Computed values

La3Au2Sn4 (space group C2/m) / r2SCAN / average interband ε₂ between 800 and 2500 nm: 27
CuMnTeS (space group R3m, No. 160) / r2SCAN / elastic stiffness constant C11: 74.0 GPa / elastic stiffness constant C12: 54.3 GPa / elastic stiffness constant C13: 48.6 GPa / elastic stiffness constant C33: 78.2 GPa / elastic stiffness constant C44: 13.6 GPa / elastic stiffness constant C14: -6.1 GPa
Eu₂Be₂GeO₇ (space group P4̄2₁m, No. 113) / r2SCAN / net magnetization: 0.00 Bohr magnetons per atom
K₃Na₃Nb₈O₁₅(PO₄)₅ (space group R32, No. 155) / r2SCAN / occupation n_3p per K atom: 6.0 / VBM-referenced center of mass of the occupied K 3p partial DOS: -14.11 eV / occupation n_4d per Nb atom: 2.5 / VBM-referenced center of mass of the occupied Nb 4d partial DOS: -6.52 eV / occupation n_3p per P atom: 1.0 / VBM-referenced center of mass of the occupied P 3p partial DOS: -7.92 eV
HfZr₅Si₄ (space group P4/m, No. 83) / r2SCAN / ħω_p: 3.39 eV / RMS Fermi velocity: 3.36 ×10⁵ m/s / bulk resistivity × electron mean free path: 15.0 ×10⁻¹⁶ Ω m² / ω_p,min: 3.16 eV / maximum plasma energy ħω_p: 3.82 eV / ρλ along the most favorable axis: 11.8 ×10⁻¹⁶ Ω m²
AgF₂ (space group Immm, No. 71) / r²SCAN+rVV10 / antiferromagnetic ordering temperature: 24 K / mean-field ordering temperature: 159 K / T_CW: -139 K / bandwidth of spin-wave excitations: 85 meV / maximum magnon velocity: 36 km/s [experimental value: AgF2 (phase not stated): Néel temperature = -110 °C, or 163 K (predominantly antiferromagnetic below this)]
Ag2PtF8 (space group C2/m) / HSE06 / theoretical smallest valence-to-conduction band separation at the same k-point: 2.18 eV / theoretical band gap including spin-orbit coupling: 1.90 eV
NpPuO₄ (space group R3̄m, No. 166) / r²SCAN+U / ⟨q_Bader⟩(Np): 2.57 e / ⟨q_Bader⟩(Pu): 2.51 e / ⟨q_Bader⟩(O): -1.27 e